Computed values

[r2SCAN] Cu3Ag (space group Pmmm): mean Bader basin volume (Cu) = 12.0 Å³, mean Bader basin volume (Ag) = 15.9 Å³
[r2SCAN] La2PdSn2 (space group C2/m): mean Bader basin volume (La) = 24.9 Å³, mean Bader basin volume (Pd) = 26.1 Å³, mean Bader basin volume (Sn) = 33.5 Å³
[r2SCAN] CeHTe (space group P-6m2): mean Bader basin volume (Ce) = 20.7 Å³, mean Bader basin volume (H) = 9.0 Å³, mean Bader basin volume (Te) = 37.0 Å³
[r²SCAN+rVV10] La2SeS2 (space group P-3m1): mean Bader basin volume (La) = 21.8 Å³, mean Bader basin volume (Se) = 36.2 Å³, mean Bader basin volume (S) = 29.6 Å³
[r2SCAN] SrMgRh (space group Pnma): mean Bader basin volume (Sr) = 19.8 Å³, mean Bader basin volume (Mg) = 8.9 Å³, mean Bader basin volume (Rh) = 41.3 Å³
[r2SCAN] NaAcPdO3 (space group Immm): mean Bader basin volume (Na) = 8.0 Å³, mean Bader basin volume (Pd) = 15.9 Å³, mean Bader basin volume (Ac) = 20.7 Å³, mean Bader basin volume (O) = 13.2 Å³
[r2SCAN] WPd6Cu5 (space group Cmmm): mean Bader basin volume (W) = 13.5 Å³, mean Bader basin volume (Pd) = 15.5 Å³, mean Bader basin volume (Cu) = 11.2 Å³
[r²SCAN+rVV10] Fr3SiTe3 (space group C2/m): mean Bader basin volume (Fr) = 46.5 Å³, mean Bader basin volume (Si) = 17.2 Å³, mean Bader basin volume (Te) = 54.3 Å³